formula; symmetry; case; theory; result
shandite-type Sn2Co3S2; -; (11-20) plane strained biaxially by -2%; PET-OMat-S (machine-learned potential); "strain energy Es 8.032 meV/atom; mean in-plane stress σ∥ (positive = tensile) -4.201 GPa"
MoTa2C3; #12; +0.75% strain applied along the [001] axis; PET-OMat-S (machine-learned potential); "strain energy Es 0.841 meV/atom; uniaxial stress (+ tensile, − compressive) 3.263 GPa"
SbSBr; #62; +2.4% equibiaxial strain in (100), other strain components zero; PET-MAD-S 1.6+D3(BJ) (machine-learned potential); "strain energy Es 5.016 meV/atom; mean in-plane stress σ∥ (positive = tensile) 1.179 GPa"
NiCoSi2; #4; -1.2% strain applied along the [100] axis; PET-OMAD-S (machine-learned potential); "strain energy Es 1.153 meV/atom; uniaxial stress (+ tensile, − compressive) -2.901 GPa"